First-principles data

1. MoSi₄C₅ (space group #156), +0.8% uniaxial strain along [11-20]: PBE N(E) within ~0.2 eV of E_F 0.152 states/eV per atom
2. NiCu (space group #12), +3.6% shear strain between [001] and [010]: PBE N(E) within ~0.2 eV of E_F 1.077 states/eV per atom, avg. Fermi velocity v_F 2.368 10⁵ m/s, degree of spin polarisation around E_F -39.65 %, maximum local spin moment 0.194 μ_B, strain energy 3.535 meV/atom, shear stress σ_s 2.765 GPa
3. ZrPtP₂Cl₂ (space group #10): LAK N(E) within ~0.2 eV of E_F 0.236 states/eV per atom
4. TaPtSi (space group #216), at 16 GPa: r²SCAN N(E) within ~0.2 eV of E_F 1.089 states/eV per atom, avg. Fermi velocity v_F 2.857 10⁵ m/s
5. bismuth (Bi) (space group #194): PBE N(E) within ~0.2 eV of E_F 0.641 states/eV per atom, avg. Fermi velocity v_F 11.11 10⁵ m/s, ΔE (vs. R3̄m phase) 140.6 meV/atom
6. Pd₂Au₃Cu₂Si₃ (space group #10), +1.6% uniaxial strain along [010], other dimensions held: PBE (remark: doubtful: the k-mesh, or the interpolation on it, may be too coarse) N(E) within ~0.2 eV of E_F 0.316 states/eV per atom
7. TiAl₂ (space group #65), +2.25% uniaxial strain along [001], other dimensions held: WC N(E) within ~0.2 eV of E_F 0.446 states/eV per atom
8. Pb₂SnNbO₆ (space group #123), at 9 GPa: PBEsol N(E) within ~0.2 eV of E_F 0.388 states/eV per atom
9. CoCuIn (space group #156): PBE N(E) within ~0.2 eV of E_F 0.823 states/eV per atom
10. B19 TiPd (space group #51), +4.5% uniaxial strain along [010]: r²SCAN N(E) within ~0.2 eV of E_F 1.222 states/eV per atom, avg. Fermi velocity v_F 2.746 10⁵ m/s, strain energy 17.81 meV/atom, uniaxial tensile stress (negative in compression) 6.562 GPa
11. HfTiIr2Si4 (space group Pm), -1% uniaxial strain along [010]: SCAN N(E) within ~0.2 eV of E_F 0.496 states/eV per atom
12. L12 Pt₃In: PBE N(E) within ~0.2 eV of E_F 0.795 states/eV per atom, avg. Fermi velocity v_F 3.707 10⁵ m/s, G_Hill 67.86 GPa, E_VRH 182.8 GPa, elastic constant C11 262.9 GPa, elastic constant C12 166.3 GPa
13. VWN₂ (space group #25), at 10 GPa: PBE N(E) within ~0.2 eV of E_F 0.457 states/eV per atom, avg. Fermi velocity v_F 4.147 10⁵ m/s
14. ScNbS₄ (space group #10), +2.25% biaxial strain in the (100) plane, other dimensions held: PBEsol N(E) within ~0.2 eV of E_F 0.126 states/eV per atom
15. Hf2CSi (space group R-3m), +2.25% shear strain between [11-20] and [0001]: PBE N(E) within ~0.2 eV of E_F 0.366 states/eV per atom, strain energy 2.013 meV/atom, shear stress σ_s 1.818 GPa
16. Zr2N (space group P42/mnm), +3.6% uniaxial strain along [001]: AM05 N(E) within ~0.2 eV of E_F 0.533 states/eV per atom
17. BiNiSe₃ (space group #12), at 4.5 GPa: LDA N(E) within ~0.2 eV of E_F 0.516 states/eV per atom
18. ZrSnSe₄ (space group #10), -3% biaxial strain in the (100) plane: r²SCAN (remark: doubtful: the k-mesh, or the interpolation on it, may be too coarse) N(E) within ~0.2 eV of E_F 0.172 states/eV per atom
19. SnSeTe, two-dimensional crystal: WC N(E) within ~0.2 eV of E_F 0.656 states/eV per atom
20. Co2PdPtNi2 (space group P3m1), +0.8% uniaxial strain along [0001]: r2SCAN+rVV10 N(E) within ~0.2 eV of E_F 0.997 states/eV per atom, degree of spin polarisation around E_F -70.75 %, maximum local spin moment 2.104 μ_B
21. La₃V₃Tl₂C₂ (space group #115): PBE N(E) within ~0.2 eV of E_F 0.733 states/eV per atom, degree of spin polarisation around E_F 29.15 %
22. α-molybdenum diboride: LDA N(E) within ~0.2 eV of E_F 0.473 states/eV per atom, avg. Fermi velocity v_F 6.703 10⁵ m/s
23. SrRuO3 (space group I4/mcm): SCAN N(E) within ~0.2 eV of E_F 0.589 states/eV per atom, degree of spin polarisation around E_F 16.21 %, maximum local spin moment 0.144 μ_B [observed: SrRuO3 (perovskite, Pnma): ordered moment 1.4 μB (for Ru, neutron diffraction)]
24. ordered Hf₀.₅Zr₀.₅N (space group #123), +3% biaxial strain in the (001) plane: PBEsol N(E) within ~0.2 eV of E_F 0.317 states/eV per atom, avg. Fermi velocity v_F 10.06 10⁵ m/s, strain energy 40.62 meV/atom, average of the two in-plane principal stresses (tension taken as positive) 16.91 GPa
25. Hf3TaS6Se2, sheet, +1.5% biaxial strain in its plane: PBE N(E) within ~0.2 eV of E_F 0.333 states/eV per atom, strain energy 5.102 meV/atom, mean in-plane stress (σ_xx + σ_yy)/2 (negative in compression) 1.375 N/m
26. ordered W₀.₇₅Mo₀.₂₅N (space group #25), -0.8% biaxial strain in the (100) plane: PBE N(E) within ~0.2 eV of E_F 0.510 states/eV per atom, strain energy 3.172 meV/atom, average of the two in-plane principal stresses (tension taken as positive) -6.143 GPa
27. ferrite (iron), +3% biaxial strain in the (001) plane: LDA N(E) within ~0.2 eV of E_F 1.081 states/eV per atom, avg. Fermi velocity v_F 4.000 10⁵ m/s, degree of spin polarisation around E_F 33.02 %, maximum local spin moment 1.970 μ_B, strain energy 18.97 meV/atom, average of the two in-plane principal stresses (tension taken as positive) 9.652 GPa [observed: unstrained Fe (Im-3m): ordered moment 2.2 μB (for Fe, polarized neutron diffraction)]
28. SnGeSe4 (space group P-3m1), -1.2% uniaxial strain along [0001]: LDA N(E) within ~0.2 eV of E_F 0.197 states/eV per atom, strain energy 0.212 meV/atom, uniaxial tensile stress (negative in compression) -0.251 GPa
29. TaMo (space group #221), +0.5% biaxial strain in the (111) plane: PBE N(E) within ~0.2 eV of E_F 0.636 states/eV per atom, avg. Fermi velocity v_F 7.443 10⁵ m/s, strain energy 0.651 meV/atom, average of the two in-plane principal stresses (tension taken as positive) 1.373 GPa
30. zincblende indium bismuthide, -2.4% biaxial strain in the (110) plane, other dimensions held: optB88-vdW (remark: doubtful) N(E) within ~0.2 eV of E_F 0.103 states/eV per atom
31. MgPd6Au (space group P4/mmm): PBE N(E) within ~0.2 eV of E_F 1.024 states/eV per atom
32. TiTaRu₂ (space group #123): optB88-vdW N(E) within ~0.2 eV of E_F 0.772 states/eV per atom, avg. Fermi velocity v_F 3.467 10⁵ m/s